Calculated properties

When a nanosheet of hafnium sulfide (HfS₂) is calculated with DFT-r2SCAN, the EA is 5.1 eV.
We ran DFT-PBE on a nanosheet of GeCrTe₃ (+4% biaxial strain in its plane) and found that its EA is 4.6 eV.
When a sheet of In4Se3S (+2.4% biaxial strain in its plane) is calculated with DFT-r2SCAN (remark: doubtful), the EA is 4.6 eV.
When a sheet of GaSe is calculated with HSE06@PBE, the EA is 3.3 eV.
When a nanosheet of Ge₄SSeTe₂ (+1% biaxial strain in its plane) is calculated with DFT (LDA), the EA is 4.0 eV.
When a sheet of Mo3SSe5 is calculated with DFT-PBE (remark: doubtful), the EA is 3.8 eV.
We ran DFT-PBE on a nanosheet of SnNBr and found that its EA is 5.0 eV.
We ran HSE06@PBE on a sheet of SnCdBi4Te8 (remark: doubtful) and found that its EA is 5.0 eV.
We ran MS2 on a nanosheet of ZrPtS₂Se₂ (+1.5% uniaxial strain along a shortest lattice vector) (remark: doubtful) and found that its EA is 5.2 eV.
We ran DFT-HSE06 on a sheet of CrSBr and found that its EA is 4.8 eV.
When a nanosheet of lead sulfide (PbS) is calculated with DFT-PBEsol, the EA is 2.9 eV.
When a nanosheet of ordered SnSe₀.₅Te₀.₅ is calculated with DFT-PBEsol, the EA is 3.5 eV.
When a nanosheet of As₂S₃ is calculated with DFT-PBEsol, the EA is 3.9 eV.
We ran HSE06@PBE on a sheet of MoSe2 and found that its EA is 3.3 eV.
We ran DFT-PBE on a sheet of CdF2 (+1.6% uniaxial strain along a shortest lattice vector) and found that its EA is 4.9 eV.
When a nanosheet of GeS (+1.5% uniaxial strain along a shortest lattice vector, other dimensions held) is calculated with DFT-PBE, the EA is 3.3 eV.
When a nanosheet of Re₃Te₂Se₂Br is calculated with DFT-PBEsol, the EA is 5.1 eV.
When a nanosheet of ordered MoSe₀.₅S₁.₅ (-1.2% uniaxial strain along a shortest lattice vector) is calculated with DFT-PBEsol (remark: doubtful), the EA is 3.8 eV.
When a nanosheet of HfSSe is calculated with HSE06@PBE, the EA is 4.6 eV.
When a nanosheet of GeSb₂Te₄ (+1% biaxial strain in its plane) is calculated with WC (remark: doubtful), the EA is 4.5 eV.
When a nanosheet of BiSbS₃ (-0.8% biaxial strain in its plane) is calculated with DFT (LDA) (remark: doubtful), the EA is 5.4 eV.
We ran DFT-r2SCAN on a nanosheet of BN (-1% biaxial strain in its plane) and found that its EA is 0.8 eV.
We ran DFT-PBE on a nanosheet of WMoS₂Se₂ and found that its EA is 3.9 eV.
When a nanosheet of SnPbSeTe is calculated with DFT-r2SCAN (remark: doubtful), the EA is 3.4 eV.
We ran DFT-PBE on a nanosheet of ordered W₀.₅Mo₀.₅S₂ (-0.5% biaxial strain in its plane) and found that its EA is 4.1 eV.
We ran SCAN on a nanosheet of Ga₂Sb₂S₃Te₃ (on the lattice of Sc2Sb2S3Te3) (remark: doubtful) and found that its EA is 4.8 eV.
When a sheet of Ti2N2FBr is calculated with RPBE (remark: doubtful), the EA is 5.7 eV.
When a sheet of MoTe2 is calculated with DFT-PBE, the EA is 3.8 eV.
We ran DFT-PBE on a sheet of Hf2TiS3Se3 (+3% biaxial strain in its plane) (remark: doubtful) and found that its EA is 5.3 eV.
When a nanosheet of tungsten chromium oxide (WCrO₆) is calculated with revTPSS (remark: doubtful), the EA is 8.0 eV.
We ran DFT-HSE06 on a nanosheet of GeInSbTe₄ (remark: doubtful) and found that its EA is 4.8 eV.
When a nanosheet of ordered In₀.₅Ga₀.₅S (on the lattice of InGaSe2) is calculated with HSE03 (remark: doubtful), the EA is 4.5 eV.